Simulation summary

benzotriazole adsorbed on hydroxylated monoclinic HfO2(-111), with 2.3 terminal OH and 2.3 bridging OH per nm², coverage 0.76 per nm², intact by r2SCAN+rVV10 → q_ads (Bader, net) 0.01 e, vacuum level shift upon adsorption -0.78 eV
acid hydrolysis of the Si–O bond in SiF₃-OPO(OH)₂ (a cluster model of phosphosilicate glass) by H₃O⁺ in aqueous solution, 3 further explicit waters, etchant at 1 mol/L, associative path by ωB97M-V/C-PCM//B3LYP-D4 (remark: this method missed its lab check; probably too high, as the hydronium must stay beside the bond) → Δ‡G at 25 °C (greatest increase from the reactants or any preceding local minimum, counting those off the path) 37.9 kJ mol⁻¹, log10 k (Eyring, per bond, k in s⁻¹, 25 °C, 1 M etchant) 6.1
reaction Ru(CH2CHCH2)2(cod)* → Ru(CH2CHCH2)(CH2CCH2)(cod)* + H* on Ru(0001), cod: 1,5-cyclooctadiene by RPBE//rev-vdW-DF2 (remark: it probably has a faster way to split) → ETS relative to the gas-phase reactant 1.60 eV
otherwise H-covered Ge(110), reaction SiHCl3(g) → SiCl3* + H* (dissociative adsorption) at two bonded surface atoms (bare Ge and bare Ge), 1.36 nm² cell by HSE06-D3(BJ)//r2SCAN+rVV10 (remark: r2SCAN+rVV10 missed its lab check on barriers) → transition-state energy relative to the adsorbed state 0.90 eV, TS energy vs. separated reactants 0.33 eV, backward reaction barrier 2.13 eV, energetic span δE, max(Ej − Ei) with state j after state i 0.90 eV